Simulation summary

Within GGA-PBEsol, a neutral Lu vacancy in LaLuAl2O6 in Imm2 (40-atom cell, from the pure elements) is found to have an energy of formation of 11.89 eV.
A (010) slab of orthorhombic Ti₃Sn (15.6-Å-thick slab) was studied in r²SCAN+D3(BJ), where its workfunction equals 4.00 eV.
Within HSE, RbTlI2 in R-3m is found to have an electron effective mass m* of 0.43 m_e.
A V_S× center (site 3 of 6) in a sheet of S6 Se2 Sn3 Ta1 (36-site supercell, all Δμ = 0 relative to the elemental phases) was studied in r²SCAN, where its energy of formation equals 1.91 eV.
A (010) slab of monoclinic Br1 Cl1 H1 Tl1 in Cm (7.5-Å-thick slab) was studied in GGA-PBEsol, where its surface energy per unit area equals 0.09 J/m2.
Within MS0, the (110) surface of Cd2SPo in I-42d (6.7 Å film) is found to have an E_vac − E_CBM of 3.89 eV.
Se substituting for Cl in Fr2PtCl6 in Fm-3m (1 in 24) was studied in BEEF-vdW (remark: doubtful: it includes the strain energy of another functional's geometry), where its ΔE_sub equals 2.17 eV.
Within r²SCAN, monoclinic Sc₂Au₂Zn₃ intermetallic in C2/m is found to have a length of lattice vector a of 9.473 Å, a unit-cell parameter b of 4.340 Å, a lattice parameter c of 6.367 Å, a density of 9.195 g/cc, a ⟨dNN⟩ of 2.626 Å and a β (conventional cell) of 110.2 degrees.
A Hᵢ× center in trigonal Se1 Te7 Zn8 in P3m1 (48-atom supercell) was studied in r²SCAN+D3(BJ)-ATM (remark: doubtful: the moment doesn't fit the electron count, so bands are partly filled on this k-mesh), where its cell spin magnetic moment equals 0.645 Bohr magnetons and its maximum spin magnetic moment on a single atom equals 0.184 Bohr magnetons.
Within PET-MAD-S 1.6 (machine-learned potential), a Se_P center (8-fold site) in orthorhombic zirconium palladium phosphide (Zr₃Pd₄P₄) in Immm (1 out of 12) is found to have a ΔE_sub of 0.39 eV.
A sheet of rhombohedral indium aluminum telluride (InAlTe₃) in R3m (N = 2 layers) was studied in vdW-DF3-opt1, where its calculated Eg equals 0.00 eV.
The (100) surface of In3P2As in C2 (18.9 Å film) was studied in PBEsol+D3, where its ionisation energy equals 4.95 eV.